First-principles data

HSE gives Rb₂SrPa₂O₇ (I4/mmm, No. 139) a calculated band gap Eg of 5.13 eV. r²SCAN predicts that VCrCoGa (F4̄3m, No. 216) has a calculated band gap Eg of 0.00 eV.